| Formula | System | Functional | Remark | Result |
|---|---|---|---|---|
| bare NiAl(110) | surface Ni atom (bonded to 6 Al and 4 Ni, and to C of the adsorbate; 0.1 Å below the adsorbate-free surface's top heavy atom; one of 2 alike) beside intact adsorbed CH2, coverage 1.08 per nm² | r2SCAN on r2SCAN+rVV10 geometries | - | atoms-in-molecules (AIM) charge on Ni in the ground state -1.20 e; Bader charge of Ni with the core hole (hole charge included) -0.50 e; difference between the highest and lowest initial-state Ni 2p3/2 shifts of like atoms 0.10 eV |
| bare, unpassivated NiSi(010) (space group No. 62, Pnma setting, b shortest) | surface Ni atom (bonded to 4 Si, and to Cl of the adsorbate; 0.1 Å above the adsorbate-free surface's top heavy atom; one of 2 alike) beside reacted MoCl5 (split into Cl4Mo (on Ni and Si) and Cl (on Si)), θ = 0.89 nm⁻² | r2SCAN on r2SCAN+rVV10 geometries | the thin slab distorts; the surface is metastable, as it has a lower form; other products may be lower | atoms-in-molecules (AIM) charge on Ni in the ground state -0.40 e; Bader charge of Ni with the core hole (hole charge included) -0.01 e |